DFT results

In₂O₃ (Ia-3) at a substitutional La doping level of 1.9×10²¹/cm³ (6.25% of In positions), periodic array of neutral dopants, site beside 6 O, at the undoped r2SCAN lattice, site symmetry 2, no spin-orbit coupling; DFT (r2SCAN) (remark: not checked against measurements; another form is close in energy, and other methods may prefer it); number of mobile carriers per dopant in the bands of the host: 0.00
Si₃Ge (space group P-4m2) with 4.17% of the Si atoms replaced by C (1.5×10²¹ cm⁻³), ordered alloy, periodic array of neutral dopants, site beside 4 Si, at the undoped r2SCAN lattice, site symmetry -42m, no spin-orbit coupling; LAK on r2SCAN geometries (remark: not checked against measurements; another form is close in energy, and other methods may prefer it); number of mobile carriers per dopant in the bands of the host: 0.00
aluminum-doped 3C-SiC (F-43m) with [Al_C] = 7.6×10²⁰ cm⁻³ (1.56% of that sublattice), periodic array of neutral dopants, at the undoped r2SCAN lattice, no spin-orbit coupling; DFT (r2SCAN) (remark: not checked against measurements; one dopant per cell can't show mixed charge states); number of mobile carriers per dopant in the bands of the host: 0.00
beta-Ga₂O₃ (C2/m) containing 3.2×10²¹ titanium atoms per cubic centimeter in place of 8.33% of its gallium atoms, periodic array of neutral dopants, site beside 6 O, at the undoped r2SCAN lattice, no spin-orbit coupling; TASK on r2SCAN geometries (remark: not checked against measurements; one dopant per cell can't show mixed charge states); number of mobile carriers per dopant in the bands of the host: 0.00
ZnO:Cd (P63mc, [Cd] = 1.2×10²¹ cm⁻³, 2.78% of Zn sites), periodic array of neutral dopants, at the undoped r2SCAN lattice, no spin-orbit coupling; HSE06 on r2SCAN geometries (remark: not checked against measurements); number of mobile carriers per dopant in the bands of the host: 0.00; calculated forbidden energy gap of the dopant-free host: 2.514 eV; calculated gap between occupied and unoccupied bands of the doped supercell at the sampled k-points: 2.456 eV
InAs (F-43m) with B on 3.12% of the In sites (5.6×10²⁰ cm⁻³), periodic array of neutral dopants, at the undoped r2SCAN+rVV10 lattice, no spin-orbit coupling; HSE06 on r2SCAN geometries (remark: not checked against measurements); number of mobile carriers per dopant in the bands of the host: 0.00; calculated forbidden energy gap of the dopant-free host: 0.381 eV; calculated gap between occupied and unoccupied bands of the doped supercell at the sampled k-points: 0.264 eV
3C-SiC crystal (F-43m) with 3.0×10²¹ indium atoms per cubic centimeter incorporated on 6.25% of its carbon sites, periodic array of neutral dopants, at the undoped r2SCAN lattice, no spin-orbit coupling; DFT (r2SCAN) (remark: not checked against measurements; one dopant per cell can't show mixed charge states); number of mobile carriers per dopant in the bands of the host: 0.00
Tl-doped In₂O₃ (Ia-3, 9.5×10²⁰ cm⁻³, 3.12% of In sites substituted), periodic array of neutral dopants, site beside 6 O, at the undoped r2SCAN lattice, site symmetry 2, no spin-orbit coupling; TASK on r2SCAN geometries (remark: not checked against measurements; another form is close in energy, and other methods may prefer it); number of mobile carriers per dopant in the bands of the host: 0.00
ZnO:Ca (P63mc, [Ca] = 2.6×10²¹ cm⁻³, 6.25% of Zn sites), periodic array of neutral dopants, at the undoped r2SCAN lattice, no spin-orbit coupling; HSE06 on r2SCAN geometries (remark: not checked against measurements); number of mobile carriers per dopant in the bands of the host: 0.00; calculated forbidden energy gap of the dopant-free host: 2.514 eV; calculated gap between occupied and unoccupied bands of the doped supercell at the sampled k-points: 2.679 eV
SnO2 (P42/mnm) with Si on 4.17% of the Sn sites (1.1×10²¹ cm⁻³), periodic array of neutral dopants, at the undoped r2SCAN lattice, no spin-orbit coupling; LAK on r2SCAN geometries (remark: not checked against measurements); number of mobile carriers per dopant in the bands of the host: 0.00
P63mc 4H-SiC with 2.78% N occupancy of the Si sublattice (1.3×10²¹ cm⁻³), periodic array of neutral dopants, site beside 4 C (quasi-cubic), at the undoped r2SCAN lattice, site symmetry m, no spin-orbit coupling; TASK on r2SCAN geometries (remark: not checked against measurements; another form is close in energy, and other methods may prefer it; one dopant per cell can't show mixed charge states); number of mobile carriers per dopant in the bands of the host: 0.00
ZnO:Mg (P63mc, [Mg] = 2.6×10²¹ cm⁻³, 6.25% of Zn sites), periodic array of neutral dopants, at the undoped r2SCAN lattice, no spin-orbit coupling; LAK on r2SCAN geometries (remark: not checked against measurements); number of mobile carriers per dopant in the bands of the host: 0.00
Ge (Fd-3m) with Si on 0.463% of the Ge sites (2.0×10²⁰ cm⁻³), periodic array of neutral dopants, at the undoped r2SCAN lattice, no spin-orbit coupling, conduction band edge taken at L; TASK on r2SCAN geometries (remark: not checked against measurements); number of mobile carriers per dopant in the bands of the host: 0.00
β-Ga₂O₃ (C2/m) containing In_Ga defects at 6.3×10²⁰ cm⁻³ (1.67% of all Ga sites), periodic array of neutral dopants, site beside 6 O, at the undoped r2SCAN lattice, no spin-orbit coupling; LAK on r2SCAN geometries (remark: not checked against measurements); number of mobile carriers per dopant in the bands of the host: 0.00
3C-SiC crystal (F-43m) with 1.5×10²¹ germanium atoms per cubic centimeter incorporated on 3.12% of its carbon sites, periodic array of neutral dopants, at the undoped r2SCAN lattice, no spin-orbit coupling; TASK on r2SCAN geometries (remark: not checked against measurements); number of mobile carriers per dopant in the bands of the host: 0.00
InGaZnO₄:Y (R3m, 25% substitution on the In site, [Y] = 3.1×10²¹ cm⁻³), crystal with Ga and Zn in separate layers, periodic array of neutral dopants, at the undoped r2SCAN lattice, no spin-orbit coupling; LAK on r2SCAN geometries (remark: not checked against measurements); number of mobile carriers per dopant in the bands of the host: 0.00